Calculated properties

Calculations on the etch step (*Ge)SiH2Cl + HCl(g) → *GeH + SiH2Cl2(g) (HCl breaking the last Si-Ge back bond) on Ge(111) with a monolayer of H (one on each outermost Ge atom) (1.25 nm² slab model) with HSE06-D3(BJ)//r²SCAN+rVV10 with a ωB97M-V cluster correction (remark: r2SCAN+rVV10 missed its lab check on barriers) yield an Ea (from the adsorbed state) of 1.66 eV, a saddle-point energy relative to the separated-reactant asymptote of 1.45 eV and a reverse barrier height measured from the adsorbed product state of 2.19 eV.
Calculations on the reaction O-W(NtBu)2(NMe2)* → O-WH(NtBu)2* + MeN=CH2 (β-hydride elimination; following O-H* + W(NtBu)2(NMe2)2 → O-W(NtBu)2(NMe2)* + HNMe2; the grafted W is bonded to one O of the surface) on hydroxylated α-cristobalite SiO2(101) (single silanols, 4.9 OH/nm²) (lateral cell size 1.63 nm²) with rev-vdW-DF2//r²SCAN+rVV10 (remark: not checked against measurements) yield an activation energy of 2.24 eV and an Ea,rev (from adsorbed products) of 0.63 eV.